Simulation summary

When Al on Ga's site next to Ca on Ga's site in wurtzite GaN (P63mc) (charge 0, spin 1/2, about C1 symmetry, nucleus: Ga with 4 N at 1.92 to 1.98 Å, 1.98 Å from the atom with the most spin) is calculated with hybrid DFT (HSE06) (remark: the isotropic part lacks core polarization), the principal value of A(⁶⁹Ga) closest to zero is -79.4 MHz, the intermediate-magnitude principal value of the ⁶⁹Ga hyperfine tensor is -83.2 MHz and the largest-magnitude principal value of the ⁶⁹Ga hyperfine tensor is -87.3 MHz.
When the vacancy–oxygen complex (V<sub>Ga</sub>–O<sub>P</sub>) in GaP (gallium phosphide) (charge 0, spin 1, about C3v symmetry, nucleus: Ga with 4 P at 2.34 to 2.37 Å, 2.34 Å from the atom with the most spin, mean of 3 alike) is calculated with hybrid DFT (HSE06) (remark: the isotropic part lacks core polarization), the principal value of A(⁶⁹Ga) closest to zero is -21.7 MHz, the intermediate-magnitude principal value of the ⁶⁹Ga hyperfine tensor is -23.6 MHz and the largest-magnitude principal value of the ⁶⁹Ga hyperfine tensor is -24.9 MHz.